Calculations on Ag<sub>3</sub>MnSe<sub>4</sub> (#121) with r2SCAN+rVV10 yield a volume dependence of the magnetic moment, ∂ln m/∂ln V of 1.13 and a hydrostatic bulk modulus of 54.9 GPa.
With r2SCAN, we obtain for Nb<sub>2</sub>Ru<sub>5</sub>GaB<sub>2</sub> (#127) a principal component of the electric field gradient at the niobium site of 4.07 ×10²¹ V/m², an asymmetry parameter of the electric field gradient at Nb of 0.07, a Nb quadrupolar coupling constant C<sub>Q</sub> (absolute value) of 31.5 MHz, a highest nuclear quadrupole resonance frequency of niobium of 5.25 MHz, a principal component of the electric field gradient at the gallium site of 2.95 ×10²¹ V/m² and an asymmetry parameter of the electric field gradient at Ga of 0.00.
Calculations on Zr<sub>3</sub>Fe (#12) with r2SCAN yield a reflectivity for light of wavelength 450 nm of 55 %, a reflectivity for light of wavelength 550 nm of 57 %, a reflectivity for light of wavelength 633 nm of 58 % and a reflectivity for light of wavelength 650 nm of 59 %.
With r2SCAN+rVV10, we obtain for C<sub>7</sub>H<sub>8</sub>ClN<sub>3</sub>O<sub>4</sub> (#9) a m<sub>h</sub>* along a of 1.5 m_e.